Calculated properties

At the optB88-vdW//rev-vdW-DF2 level, the conversion of adsorbed Ir(CH₂CHCH₂)₂ and adsorbed hydrogen into adsorbed Ir(CH₂CHCH₂) and adsorbed CH₃CHCH₂ on Al/Ir-terminated IrAl(110) (remark: this method puts whole depositions too far uphill; a bond is so stretched that an adsorbate may be little more than its pieces) shows a reaction energy at infinite separation of the adsorbed species of -0.21 eV.

At the RPBE//rev-vdW-DF2 level, the reaction of adsorbed NH₃ with adsorbed O to give adsorbed NH₂ and adsorbed OH on Mo(110) pre-covered with 8.0 O atoms per nm² (1.12 nm² cell) (remark: not checked against measurements) shows a reaction energy at infinite separation of the adsorbed species of 0.48 eV.

At the rev-vdW-DF2 level, surface decomposition of SiClOCH(CH₃)₂* to SiOCH(CH₃)₂* + Cl* on the Si termination of TiSi₂(111) in the C54 phase (remark: not checked against measurements) shows a reaction energy at infinite separation of the adsorbed species of 0.28 eV.

At the rev-vdW-DF2 level, cyclo[CH₂CH₂CHCHCH]* → CpH* + H* on W(110) (remark: not checked against measurements) shows a reaction energy at infinite separation of the adsorbed species of -0.63 eV.

According to optB88-vdW//rev-vdW-DF2, the surface reaction chain-C6(ads) → CCCC(ads) + C2(ads) on Rh(211) (chain-C6: a chain of bare carbon atoms) (remark: not checked against measurements) has a reaction energy at infinite separation of the adsorbed species of -0.67 eV.

According to rev-vdW-DF2, the elementary step CHCHCHCHCHCH* + * → CHCHCHCHCHC* + H* on Co(0001) (remark: not checked against measurements) has a reaction energy at infinite separation of the adsorbed species of -0.04 eV.

At the RPBE//rev-vdW-DF2 level, the reaction Mo(CO)6* → Mo(CO)5* + CO* on Si-terminated tetragonal MoSi2(112) (remark: this method puts whole depositions too far uphill) shows a reaction energy at infinite separation of the adsorbed species of -0.60 eV.

According to optB88-vdW//r²SCAN+rVV10, the reaction [C4H10O3Si]H* + HfCp(NMe2)3 → [C4H10O3Si]Hf(C5H5)(NMe2)2* + HNMe2 (HfCp(NMe2)3 = (cyclopentadienyl)tris(dimethylamido)hafnium) at a full inhibitor layer of butyltrihydroxysilane (bound by Si(nBu)(OH)3 + OH* → SiC4H11O3* + H2O; 4.2 per nm²), less one molecule per cell, on a-HfO₂ with an OH site density of 6.7 sites/nm² (1.19 nm² cell) (remark: not checked against measurements; one patch of a glass that a learned potential made; the reference layer relaxed to a lower form) has an energy of the adsorbed products relative to the separated reactants of -1.48 eV.

According to rev-vdW-DF2 on r²SCAN+rVV10 geometries, the reaction Al-O + H2O → Al-OH + H-O of one molecule with one Al-O bond in amorphous MgAl2O4 (mean over 3 typical bonds) (remark: the same calculation in r2SCAN+rVV10 missed its lab check on reaction energies; a learned potential made the glass; the search is unsure in glasses with a metal; many such bonds gave no path; at some sites the attacked bond doesn't fully break; at some sites it includes a lasting rearrangement of the glass) has a ΔE_rxn (vs. free molecule + empty glass, negative = favourable) of 0.50 eV.

At the PBE0-D3(BJ) on r²SCAN+rVV10 geometries level, the reaction Si-N + HF → Si-F + H-N of one molecule with one Si-N bond in a-SiN:H with 20 at.% H (Si₄₄N₆₂H₂₆ model) (at one 1.76 Å bond picked as typical, with the attacked Si bonded to 4 N, and the leaving N to 1 H and 2 Si at angles of 103° and 121° to the bond) (remark: the same calculation in r2SCAN+rVV10 missed its lab check on reaction energies; the glass is a bond-switching model; the attacked bond doesn't fully break) shows a ΔE_rxn (vs. free molecule + empty glass, negative = favourable) of 0.17 eV.

At the rev-vdW-DF2//r²SCAN+rVV10 level, the reaction O-H* + Si2H6 → O-SiH3* + SiH4 on amorphous SiO2 with 4.1 OH per nm² (1.45 nm² cell) (remark: not checked against measurements; one patch of a glass that a learned potential made; the slab has a lower form) shows a net reaction energy with reactants and products at infinite separation of -1.07 eV.

At the r²SCAN+rVV10 level, the reaction O-H* + Ru(tmm)(CO)3 → O-Ru(CO)3(tmm·H)* (Ru(tmm)(CO)3 = tricarbonyl(trimethylenemethane)ruthenium) at a full inhibitor layer of 3-hexyne (bound by hexyne + H* → C6H11*; 3.0 per nm²) on monoclinic ZrO₂(-111), hydroxylated (4.5 bridging OH per nm²) (1.33 nm² cell) (remark: not checked against measurements) shows an energy of the adsorbed products relative to the separated reactants of 2.37 eV.